We ran HSE on technetium substituting for silicon in 4H-silicon carbide in P63mc, no. 186 (4H polytype, charge 0, spin 1/2, on the quasi-cubic site of Si, about C1 symmetry, nucleus: Si with 4 C at 1.88 to 1.89 Å, 3.09 Å from the atom with the most spin, mean of 2 alike) and found that its N↑ − N↓ in the atom's Voronoi cell is 0.016 electrons, its integrated s spin density inside the atomic PAW sphere is 0.004 electrons, its p-orbital spin population in the atom's PAW sphere is 0.009 electrons and its integrated d spin density inside the atomic PAW sphere is 0.001 electrons.
We ran HSE on fluorine substituting for oxygen paired with scandium substituting for hafnium in monoclinic hafnia in P21/c, no. 14 (charge -1, spin 1/2, on the O site with 3 Hf at a mean 2.08 Å, about C1 symmetry, nucleus: Hf with 7 O at 2.05 to 2.24 Å, 3.39 Å from the atom with the most spin) and found that its N↑ − N↓ in the atom's Voronoi cell is 0.029 electrons, its integrated s spin density inside the atomic PAW sphere is 0.001 electrons and its integrated d spin density inside the atomic PAW sphere is 0.028 electrons.
When scandium substituting for hafnium paired with tantalum substituting for hafnium in ordered Hf0.5Zr0.5O2 in Pc, no. 7 (polar orthorhombic phase, Hf and Zr in alternate (001) planes, charge -1, spin 1/2, about C1 symmetry, nucleus: Hf with 7 O at 2.04 to 2.27 Å, 3.79 Å from the atom with the most spin) is calculated with r²SCAN on HSE06 geometries, the N↑ − N↓ in the atom's Voronoi cell is 0.006 electrons.
When substitutional aluminum paired with substitutional tellurium in Si (silicon) (charge 0, spin 1/2, about C3v symmetry, nucleus: Si with 3 Si at 2.34 Å and 1 Te at 2.62 Å, with the most spin, mean of 3 alike) is calculated with DD-PBE0 on HSE06 geometries (remark: the cell is far too small for this state), the N↑ − N↓ in the atom's Voronoi cell is 0.079 electrons.
We ran PBEsol on HSE06 geometries on iridium substituting for silicon in β-silicon nitride (charge -1, spin 1, about Cs symmetry, nucleus: Si with 4 N at 1.67 to 1.79 Å, 2.8 Å from the atom with the most spin) (remark: the ground state is unsure) and found that its N↑ − N↓ in the atom's Voronoi cell is 0.007 electrons.